DFT results

Calculations on a-Si₂Y₂O₇ on a GaN substrate with r²SCAN with hybrid band edges (remark: a learned potential made the glass) yield a hole barrier height of 1.53 eV. With r²SCAN with HSE06 band edges, we obtain for Ca3Co on amorphous SiO2 (remark: a learned potential made the glass; doubtful) an EF − Ev at the interface of 6.23 eV. Calculations on a BaPt/a-SiO₂ gate stack with r²SCAN with HSE06 band edges (remark: a learned potential made the glass; doubtful) yield an EF − Ev at the interface of 6.37 eV. Calculations on Pt3Ba on amorphous Al2O3 with r²SCAN with HSE06 band edges (remark: a learned potential made the glass; doubtful) yield an EF − Ev at the interface of 4.69 eV. With r²SCAN with HSE06 band edges, we obtain for AlW on amorphous HfO2 (remark: a learned potential made the glass; doubtful) an EF − Ev at the interface of 4.21 eV. With r²SCAN with HSE06 band edges, we obtain for a Cd₃Hf/a-HfO₂ gate stack (remark: a learned potential made the glass; doubtful) an EF − Ev at the interface of 4.26 eV. With r²SCAN with HSE06 band edges, we obtain for AuMo on amorphous Al2O3 (remark: a learned potential made the glass; doubtful) an EF − Ev at the interface of 3.91 eV. With r²SCAN+rVV10 with HSE06 band edges, we obtain for 1L BiOCl in contact with Pt(111) (remark: this method failed a lab check: a barrier's change between two contacts, against spectra) an EF − Ev at the interface of 2.98 eV. Calculations on an AgHf/a-Al₂O₃ gate stack with r²SCAN with HSE06 band edges (remark: a learned potential made the glass; doubtful) yield an EF − Ev at the interface of 4.55 eV. With r²SCAN with hybrid band edges, we obtain for a-Al₂O₃ on a 4H-SiC substrate (remark: a learned potential made the glass) a hole barrier height of 3.41 eV. Calculations on monolayer Bi2Te3 on W(100) with r²SCAN+rVV10 with HSE06 band edges (remark: the sheet didn't stay whole; this method failed a lab check: a barrier's change between two contacts, against spectra) yield an EF − Ev at the interface of 1.36 eV. With r²SCAN with HSE06 band edges, we obtain for a Bi₃Ti/a-HfO₂ gate stack (remark: a learned potential made the glass; doubtful) an EF − Ev at the interface of 3.83 eV.